DFT results

rhombohedral LaAgNiZn (R3m, no. 160), same cell size and shape as LaRhNiZn
functional: hybrid DFT (HSE06)
calculated bandgap energy: 0.00 eV